Simulation summary

reaction Ni(CH2CHCH2)(Cp)* → Ni(CH2CHCH2)* + (Cp)* on Ni/Si-terminated NiSi(111) precovered with 1.7 CH2CHCH2 per nm², slab cell with a surface area of 1.16 nm²; rev-vdW-DF2 (remark: this method missed its lab check on clean surfaces' barriers; no saddle, and the path may rise further); energy of the proposed path's top above the adsorbed reactant: 0.28 eV; energy of the proposed path's top relative to the gas-phase reactant: -1.58 eV
α-cristobalite SiO2(101) slab with 4.9 single Si–OH groups per square nanometer of surface, reaction O-Sn(tBu)(NMe2)2* + H2O → O-Sn(tBu)(NMe2)(OH)* + HNMe2 (co-reactant's ligand exchange; following O-H* + Sn(tBu)(NMe2)3 → O-Sn(tBu)(NMe2)2* + HNMe2; the grafted Sn is bonded to one O of the surface), A_cell = 1.63 nm²; transition-state theory on RPBE//r²SCAN+rVV10 (remark: r2SCAN+rVV10 missed its lab check on barriers); log10 of the rate of crossing the barrier in s⁻¹ (from the gas at 1 Torr, per free site, 100 °C): -0.1; log10 of the rate of crossing the barrier in s⁻¹ (from the gas at 1 Torr, per free site, 200 °C): 0.2; log10 of the rate of crossing the barrier in s⁻¹ (from the gas at 1 Torr, per free site, 300 °C): 0.5; log10 of the rate of crossing the barrier in s⁻¹ (from the gas at 1 Torr, per free site, 400 °C): 0.7; log10 of the rate constant of crossing the barrier in s⁻¹ (from the adsorbed state, 100 °C): 7.1; log10 of the rate constant of crossing the barrier in s⁻¹ (from the adsorbed state, 200 °C): 8.1
Ga vacancy near the Al2O3/As-terminated In0.5Ga0.5As(001) interface, 2.4 Å into the In0.5Ga0.5As from interface 1, the upper As-terminated (001) face of In0.5Ga0.5As against Al2O3, site bonded to 4 As; HISS (remark: one site in one model; one charge is only metastable; includes a wider rearrangement of the stack; the carrier is trapped on other atoms nearby; not converged with the cell's size; the same calculation in HSE06 missed its lab check); transition level above valence band of In0.5Ga0.5As (-1/-2): 1.11 eV
SiCl4* on CH3-precovered Si-terminated t-WSi2(112) (4.8 CH3 per nm²), slab cell with a surface area of 1.24 nm²; RPBE//rev-vdW-DF2 (remark: the same calculation in rev-vdW-DF2 missed its lab check on clean surfaces); adsorption energy (negative if bound): 0.14 eV; change in adsorption energy from the clean surface (positive if weaker): -0.09 eV
gallium mononitride, aluminum–vacancy complex (Al_Ga–V_N), net magnetization 0 μB (q = +3), 1 μB (q = +2); HISS (remark: one charge is never the lowest (negative U); the pair isn't bound at some charges; such barriers missed their lab check, and real ones can be far lower); Marcus capture barrier (electron capture at charge +3): 0.91 eV; classical capture barrier from the configuration-coordinate curves (hole capture at charge +2): 0.00 eV; Marcus capture barrier (hole capture at charge +2): 0.00 eV
monoclinic HfO2 [P21/c], Nb on Hf's site next to Si on Hf's site, charge 0, spin 1/2, about C1 symmetry, nucleus: Nb with 7 O at 2.01 to 2.27 Å, part of the defect and with the most spin; r²SCAN on HSE06 geometries (remark: transition-metal guests' couplings missed their lab check; much of the isotropic part may be the PAW potential's error; the PAW potential put a test molecule's isotropic part far off; the orbital term is left out, and may be large; in a test radical the isotropic part was over 25% off the all-electron value); isotropic ⁹³Nb hyperfine coupling a: -268 MHz
elementary step CH3N(C)CH2CH(CH3)O* + * → CH3N(C)CH2C(CH3)O* + H* on Ni(111); optB88-vdW//rev-vdW-DF2 (remark: the same calculation in rev-vdW-DF2 missed its lab check); activation barrier from the adsorbed reactant: 1.14 eV
Ta-for-Ti substitution at one site 4.2 Å below the TiN(100) surface; rev-vdW-DF2 (remark: run without spin, though it may be magnetic); height of Ta above the clean surface's top atoms: -4.23 Å; displacement of Ta from the lattice site: 0.01 Å; distance from Ta to the nearest N: 2.13 Å; distance from Ta to the nearest Ti: 2.95 Å; Bader charge of Ta: 1.96 e; largest displacement of a host atom: 0.05 Å